Computed values

rock-salt InN in Fm-3m; GGA-PBEsol; density 8.511 g/cm^3; average distance d_avg from In to the 6 nearest atoms 2.325 Å [expt.: InN (hexagonal, P63mc): density 6.88 g/cm³ (298 K)]
CuAu-I AlGaAs2; GGA-PBE; density 4.329 g/cm^3; mean nearest-neighbor separation 2.483 Å; average distance d_avg from Al to the 4 nearest atoms 2.480 Å; average distance d_avg from Ga to the 4 nearest atoms 2.491 Å